{"formula": "L12 AgPd3", "xc": "DFT (PBEsol)", "DOS near EF (about ±0.4 eV) [states/eV per atom]": 0.959, "Drude ħω_p (rms average over x, y and z) [eV]": 6.620, "orientation-averaged ρλ product [10⁻¹⁶ Ω m²]": 6.360}
{"formula": "α-cadmium diphosphide", "xc": "PBE+D3(BJ)", "remark": "doubtful: the k-points may have missed a band edge, or a crossing of bands", "calculated widest band gap in the vicinity of the Fermi level [eV]": 1.541, "calculated highest occupied to lowest unoccupied eigenvalue gap [eV]": 1.541, "observed": "CdP2 (phase not stated): band gap = 2.02 eV"}
{"formula": "Bi4Sb2Te9", "sg": "C2/m", "case": "sheet, 2 layers", "xc": "r²SCAN+D3(BJ)", "electron affinity [eV]": 4.34}
{"formula": "zirconium platinum selenide (ZrPtSe4)", "sg": "#164", "case": "Sb_{Pt}, on 1 of 4 sublattice sites", "xc": "DFT-LDA", "remark": "doubtful", "DOS near EF (about ±0.4 eV) [states/eV per atom]": 0.235}
{"formula": "ordered In0.2Al0.8Sb", "sg": "#160", "xc": "DFT (PBE)", "lowest optical-branch frequency at the BZ center (negative for an imaginary mode) [cm^-1]": 30.96}
{"formula": "ZrSSe", "sg": "#156", "case": "two-dimensional crystal, 3-layer-thick film", "xc": "DFT-LDA", "calculated band gap Eg [eV]": 0.31, "observed": "ZrSSe (P-3m1): band gap = 1.46 eV (single crystal, n-type, approximate)"}
{"formula": "yttrium silver silicide (YAgSi)", "sg": "#189", "case": "(10-10) facet, 18.0-Å-thick slab", "xc": "DFT (PBE)", "DOS near EF (about ±0.2 eV) [states/eV per atom]": 0.216}
{"formula": "(100) rutile germanium oxide surface", "case": "4.4-Å-thick slab", "xc": "DFT-LDA", "electron affinity [eV]": 6.25}
{"formula": "(110) fcc copper surface", "case": "5.0-Å-thick slab", "xc": "revPBE", "remark": "doubtful", "DOS near EF (about ±0.2 eV) [states/eV per atom]": 0.404}
{"formula": "intermetallic Ta3Sn", "sg": "#223", "xc": "revPBE", "remark": "doubtful", "DOS near EF (about ±0.4 eV) [states/eV per atom]": 0.910}
{"formula": "(101) intermetallic YTi2Ga4 surface", "sg": "#139", "case": "8.3-Å-thick slab", "xc": "DFT-LDA", "E_vac − EF [eV]": 4.60}
{"formula": "Bi2In2As3Br3", "sg": "#8", "case": "two-dimensional crystal, 2-layer-thick film", "xc": "DFT-LDA", "remark": "doubtful", "E_vac − EF [eV]": 5.28}